DFT results

formula, case, functional, calculated band gap [eV], experiment
2H-AlN, under 15 GPa, r2SCAN, 5.24, "AlN (wurtzite, P63mc) at ambient pressure: band gap 6.2 eV (300 K, direct)"